Calculated properties

compound, symmetry, case, functional, remark, result
RuWO₄, "Cmmm, no. 65", -, r2SCAN meta-GGA, -, E_f -1.70 eV/atom
SnSiO₄, "P4̄2₁m, no. 113", -, DFT (PBE), -, calculated largest Eg near the Fermi energy 1.953 eV; calculated E_gap (HOMO-LUMO) 1.953 eV
NaNO2, Imm2, "(010) surface, 10.8 Å film", DFT (PBE), doubtful: it includes the strain energy of another functional's geometry, surface formation energy 0.32 J m⁻²
Ga₅InP₆, "P3m1, no. 156", "Zn substitutional on Ga (Zn_{Ga}) (site 1 of 5), 6.67% Zn substitution", DFT (PBE), -, calculated largest Eg near the Fermi energy 1.038 eV; calculated E_gap (HOMO-LUMO) 0.000 eV
W₂S₃Se, "Cm, no. 8", "free-standing 2D crystal, 1L", PBE+D3(BJ), doubtful, valence band maximum below the vacuum level 5.72 eV
GaAlIn₄Se₃S₃, "Cm, no. 8", -, PBE+D3, doubtful: it includes the strain energy of another functional's geometry, "energy of mixing ΔE_mix (reference states: In₄Ga₂Se₃S₃ and In₄Al₂Se₃S₃, both in space group Cm) -7.633 meV/atom"
cubic TiCaO₃, "Pm3̄m, no. 221", "neutral O vacancy defect (Vac_{O}), simulation box of 40 atoms", DFT (PBEsol), -, mean radial displacement of the defect's first coordination shell (positive outward) 0.054 angstrom; largest displacement magnitude among host-lattice atoms 0.185 angstrom
GaAlIn₆P₈, "Pm, no. 6", -, DFT (PBEsol), -, average distance between Al and its 4 nearest neighbours 2.430 angstrom; average distance between Ga and its 4 nearest neighbours 2.430 angstrom
TiHfN, "Cmmm, no. 65", "(100)-oriented surface, 10.4-Å-thick slab", DFT (PBEsol), -, surface formation energy 2.31 J m⁻²
ThCr2Si2-type Pd₂BaAs₂, -, "Y substitutional on Ba (Y_{Ba}), 1/5 substitution", r2SCAN meta-GGA, -, density of states within about 0.4 eV of the Fermi energy 0.412 states/eV per atom
NiPdCoMn, "Pmm2, no. 25", "(110)-oriented surface, 8.5-Å-thick slab", DFT (PBEsol), -, average nearest-neighbor distance ⟨dNN⟩ 2.440 angstrom; film thickness measured between the outermost atomic centers 6.632 angstrom; shortest interatomic contact 2.384 angstrom
AgTa, "P4/nmm, no. 129", "(001)-oriented surface, 18.1-Å-thick slab", WC, -, electron work function 4.65 eV
Zr4MoC5, R-3m, "neutral Zr vacancy (site 1 of 2), 30-atom cell", DFT (PBE), -, mean radial displacement of the defect's first coordination shell (positive outward) 0.084 angstrom; largest displacement magnitude among host-lattice atoms 0.274 angstrom
SnLi₂Pb, "Fm3̄m, no. 225", "(110)-oriented surface, 7.4-Å-thick slab", DFT (PBEsol), -, electron work function 4.01 eV
NiFeB, "Fmmm, no. 69", "(110)-oriented surface, 7.1-Å-thick slab", DFT (PBEsol), -, surface formation energy 2.76 J m⁻²
GaAl₃Sr₄Si₄H₄, "P3m1, no. 156", -, revPBE, doubtful: it includes the strain energy of another functional's geometry, "energy of mixing ΔE_mix (reference states: SrAlSiH and SrGaSiH, both in space group P3m1) 0.647 meV/atom"